1. Rb2O [Fm-3m], on the lattice of K2O: DFT (LDA) bulk modulus B 74 GPa
2. Mg3RuPd2InGa2 [Amm2]: DFT (PBEsol) bulk modulus B 101 GPa
3. C6H9GaF3NO [P21/c]: r²SCAN+D3(BJ) bulk modulus B 15 GPa
4. Te2BiAsCl2 [Cm]: r²SCAN+D3(BJ) bulk modulus B 23 GPa